Simulation summary

| crystal | space group | system | method | remark | result |
|---|---|---|---|---|---|
| BrCs₂F | Fm3̄m | - | WC | - | reciprocal of the direction-averaged inverse hole effective mass 2.198 m₀ |
| AgCuS | Pnma | +1.5% [010] uniaxial strain, lateral dimensions fixed | GGA-PBE | - | reciprocal of the direction-averaged inverse hole effective mass 0.545 m₀; E_strained − E_unstrained 1.352 meV per atom; uniaxial stress σ (positive in tension) 1.720 GPa |
| Al₃B₅N₈ | P3m1 | - | r²SCAN | - | reciprocal of the direction-averaged inverse hole effective mass 0.925 m₀ |
| O₃Y₂ | R3̄c | (0001) plane strained biaxially by +0.75% | GGA-PBE | doubtful | reciprocal of the direction-averaged inverse hole effective mass 2.207 m₀ |
| KLuS₂ | R3̄m | - | r²SCAN | - | reciprocal of the direction-averaged inverse hole effective mass 0.532 m₀ |
| MgO₈W₂Zn | P2 | (001) plane strained biaxially by +3% | r²SCAN | - | reciprocal of the direction-averaged inverse hole effective mass 2.627 m₀ |
| ordered Cd₀.₈₇₅Hg₀.₁₂₅Te | Cm | - | PBEsol+D3 | - | reciprocal of the direction-averaged inverse hole effective mass 0.147 m₀ |
| LuScO3 | P2/m | - | GGA-PBE | - | reciprocal of the direction-averaged inverse hole effective mass 0.819 m₀ |